Simulation summary

At the rev-vdW-DF2 level, a bilayer of GaSe-type GaInS2 (S-In-Ga-S from the bottom) on SnSe2 midway between AbC AbbA and AbC BccB stacking (sites lettered from the bottom, anions in capitals, strained to a common lattice) (remark: not checked against measurements) shows a ΔV (top vacuum − bottom vacuum) of 265.3 mV. At the PBEsol on HSE06 geometries level, a pair made of a N atom occupying an O lattice site and an Y atom occupying a Zr lattice site in monoclinic ZrO₂ (charge -1, spin 1/2, on the O site with 4 Zr at a mean 2.21 Å, about C1 symmetry, nucleus: O with 3 Zr at 2.05 to 2.17 Å, 2.85 Å from the atom with the most spin) (remark: this charge is never the stable one) shows an isotropic ¹⁷O hyperfine constant A_iso of -4.97 MHz, an A_dip(¹⁷O) (A∥ = A_iso + 2A_dip) of -6.21 MHz, an oxygen-17 quadrupole coupling constant (QCC) of -0.55 MHz and a site spin magnetisation (Voronoi-cell integration) of 0.040 electrons. At the r2SCAN+rVV10 level, the reaction Ge-Ge + HF → Ge-F + H-Ge of one molecule with one Ge-Ge bond in GeSe with an amorphous structure (at one 2.53 Å bond picked as typical, with the attacked Ge bonded to 2 Se and 2 Ge, and the leaving Ge to 2 Se and 2 Ge at angles of 95°, 108° and 139° to the bond, with the molecule beside it, before it reacts) (remark: a learned potential made the glass) shows a net Bader charge of the germanium atom under attack of 0.60 e, a net Bader charge on the departing Ge of 0.55 e, a net atomic charge of the molecule's F from Bader analysis of -0.82 e and a net atomic charge of the transferred H from Bader analysis of 0.70 e. According to rev-vdW-DF2, SiH₂I₂* → SiH₂I* + I*, Co/Si-terminated CoSi(100), 0.6 iPr-dad nm⁻² precoverage (1.56 nm² cell, iPr-dad: 1,4-diisopropyl-1,4-diazabutadiene) has a Si–I distance in the transition state, breaking bond of 3.60 angstrom, an imaginary frequency of the transition state (magnitude, rigid slab) of 69 cm⁻¹, a net QTAIM charge on the adsorbate in the transition state of -0.23 e and a ZPVE correction to the forward barrier height of -0.03 eV. According to r²SCAN, Si on Hf's site next to a vacancy of O in HfZrO4 [Pc] (on the O site with 2 Hf + 1 Zr neighbours at a mean 2.11 Å, net spin 1 μB at charge +1 and 0 μB at charge 0, in a metastable form at charge +1) (remark: it has rearranged away from the named sites; one charge is never the lowest (negative U); such barriers missed their lab check, and real ones can be far lower) has a classical e⁻ capture barrier (CCD curve crossing, q_initial = +1) of 0.24 eV and a Marcus-theory energy barrier to electron capture, initial charge +1 of 0.22 eV. At the ωB97M-V/SMD//B3LYP-D4 level, the intermediate in the aqueous cleavage of the Zn-O bond of Zn(OH)(H2O)2-OGa(OH)2(H2O) (a cluster model of an oxide of In, Ga, Zn or Sn, such as IGZO or ITO) by HF (3 further explicit waters, etchant at 1 mol/L, a path on which the metal first binds the new group; at this point: with the bond whole and a new group other than water on the metal) shows a Wiberg bond index (WBI) for the Zn-O bond to the departing group of 0.12 and a Zn–F Wiberg index for the newly created bond of 0.14. According to optB88-vdW//rev-vdW-DF2, RuCl₄ adsorbed on Ru/Si-terminated CsCl-type RuSi(110) precovered with 6.2 Cl per nm² (0.97 nm² cell) (remark: the same calculation in rev-vdW-DF2 missed its lab check on clean surfaces; the surface itself rearranges; the layer rearranges into a higher form than its reference, and a lower one may exist; an adsorbed state may be short-lived; the search may have missed a lower arrangement of the layer) has a chemisorption or physisorption energy (negative if bound) of -2.24 eV and an adsorption energy difference from the bare surface (positive if weaker) of 2.03 eV. At the DD-RSH-CAM level, a Fe atom occupying a Ti lattice site in rhombohedral TiBaO₃ [R3m] (remark: this method missed its lab check on levels) shows a PL band width W(300 K) for hole capture by the -2 state of 0.75 eV. According to HSE06, a Bi atom occupying an Al lattice site in AlIn₃As₄ [P4̄3m] (an ordered alloy) (remark: spin-orbit coupling matters here, and is left out) has an E(0/1+) - E_VBM of 0.70 eV and an E_CBM - E(0/1+) of 0.34 eV. At the r²SCAN level, A1 (fcc) Cu as an ideal crystal (pulled normal to (001) at 0 K with the lateral lattice held and no shear, in its smallest cell, which allows no slip) (remark: not checked against measurements) shows a theoretical strength σth (maximum normal stress in tension) of 26.9 GPa. At the RPBE//r2SCAN+rVV10 level, a neutral N atom on As's site in clean GaAs(001) β2(2×4) (2.55 nm² cell) (remark: r2SCAN+rVV10 missed its lab check) shows a layer-7-to-top-layer segregation energy, negative if favourable of 0.26 eV, a segregation energy from the seventh atomic layer to the third atomic layer (a fourfold site) (negative if favourable) of -0.40 eV, a segregation energy from the seventh atomic layer to the third atomic layer (a threefold site next to one anion) (negative if favourable) of 0.24 eV and an energy of segregation from the seventh to the fifth atomic layer, negative when favourable of -0.27 eV. At the r2SCAN on HSE06 geometries level, a pair made of a Ca atom occupying a Ga lattice site and a F interstitial defect in wurtzite GaN [P6₃mc] (charge -1, spin 1/2, about C1 symmetry, nucleus: Ga with 4 N at 1.93 to 1.97 Å, 1.97 Å from the atom with the most spin) (remark: the isotropic part lacks core polarization; in a test radical the isotropic part was over 25% off the all-electron value) shows a ⁶⁹Ga isotropic hyperfine coupling of -75.4 MHz and a Ga-69 dipolar hyperfine constant A_dip (A∥ = A_iso + 2A_dip) of -2.42 MHz. According to B3LYP-D4/C-PCM, the first intermediate in the aqueous cleavage of the Si-N bond of SiF2-NH in the ring SiF2NH(SiH2NH)3 (a cluster model of silicon nitride) by water (helped by H3PO4) (3 further explicit waters, etchant at 1 mol/L, associative path; at this point: adduct) has a Si–N distance to the leaving group of 1.726 angstrom, a length of the new Si-O bond of 1.814 angstrom and a new bond–leaving group bond angle of 91 deg. At the ωB97M-V//ωB97X-D3(BJ) level, the gas-phase protolysis NbCp(CO)4 + HCOOH → Nb(HCOO)(CO)4 + CpH shows an Eckart tunnelling correction κ for the highest-energy TS at 100 °C of 4.3, an Eckart tunnelling correction κ for the highest-energy TS at 200 °C of 2.3, an Eckart tunnelling correction κ for the highest-energy TS at 300 °C of 1.7 and an Eckart tunnelling correction κ for the highest-energy TS at 400 °C of 1.5. According to r2SCAN molecular dynamics, one impact of a neutral 35 eV Ar atom on F-bearing amorphous SiO₂, rearranged (incident along the normal, aimed at a point 0.1 Å from the highest Si atom, on a line that passes 0.89 Å from F 0.8 Å above the top and 0.10 Å from Si 0.4 Å below the top, slab at 0 K, depths below the host's highest atom, negative above it) (remark: one trajectory, not a mean; a learned potential made the glass) has a distance between the projectile and the closest atom at time 1 fs of 3.25 angstrom, a distance between the projectile and the closest atom at time 6 fs of 2.63 angstrom, a distance between the projectile and the closest atom at time 11 fs of 2.04 angstrom, a distance between the projectile and the closest atom at time 16.4 fs of 1.61 angstrom, a distance between the projectile and the closest atom at time 17.5 fs of 1.59 angstrom and a distance between the projectile and the closest atom at time 23.9 fs of 1.86 angstrom. At the r2SCAN+rVV10 level, rocksalt-structured AlN with 37.5% of its cation sites taken by Mg and 12.5% by W (stress-free, one quasi-random Al24Mg18W6N48 cell) shows a V/N_cation of 18.44 Å^3.